Crystal	Case	Functional	Remark	Result
α-cristobalite SiO2(101) at a hydroxyl coverage of 4.9 nm⁻² (one OH per silanol Si)	reaction Ge-O-H* + SiH3(NiPr2) → Ge-O-SiH3* + HNiPr2 (next cycle's ligand exchange; following O-H* + GeCl4 → O-GeCl3* + HCl and then O-GeCl3* + H2O → O-GeCl2(OH)* + HCl and then O-GeCl2(OH)* + H2O → O-GeCl(OH)2* + HCl and then O-GeCl(OH)2* + H2O → O-Ge(OH)3* + HCl; the grafted Ge is bonded to one O of the surface), periodic cell with a 1.63 nm² cross section	HSE06-D3(BJ)//r²SCAN+rVV10 with a ωB97M-V cluster correction	r2SCAN+rVV10 missed its lab check on barriers; a higher saddle may lie on the way; the saddle covers only a later part of the step; the saddle covers only part of the step	reverse barrier from the adsorbed products 0.58 eV
otherwise H-terminated Ge(001)-(2×1)	reaction PH2* + H* → PH* + H2(g) (elimination from an adsorbed fragment; the group's H leaves with the other site's H) at the two atoms of one dimer (Ge-PH2 and Ge-H), 2.56 nm² slab cell	RPBE//r²SCAN+rVV10	not checked against measurements; the path's product lies well above the lowest	reverse barrier from the adsorbed products 0.05 eV
Si dangling bond back-bonded to three O atoms near the SiO2/Si(110) interface	4.3 Å into the amorphous SiO2 from interface 2, total charge 0, reaction: Si-H + HF → Si-F + H2	r²SCAN+rVV10	one path at one site in one model; not checked against measurements	E_a,rev 2.57 eV
otherwise H-passivated Si(110) surface	reaction AsH2* + H* → AsH* + H2(g) (elimination from an adsorbed fragment; the group's H leaves with the other site's H) at two bonded surface atoms (Ge-AsH2 and Ge-H), periodic cell with a 1.25 nm² cross section	HSE06-D3(BJ)//r²SCAN+rVV10	not checked against measurements; the path's product lies well above the lowest	reverse barrier from the adsorbed products 0.07 eV